Calculated properties

[HSE06] cubic Y2O3 (Ia-3), aluminum substituting for yttrium adjacent to the oxygen self-interstitial (Al(Y)–O(i)), charge +1, spin 1/2, on the Y site with 6 O at a mean 2.28 Å, about C1 symmetry, nucleus: Y with 7 O at 2.23 to 2.51 Å, 2.25 Å from the atom with the most spin (remark: this charge is never the stable one; the isotropic part lacks core polarization): isotropic ⁸⁹Y hyperfine coupling a = 6.00 MHz, axial ⁸⁹Y hyperfine coupling b (A∥ = a + 2b) = 0.26 MHz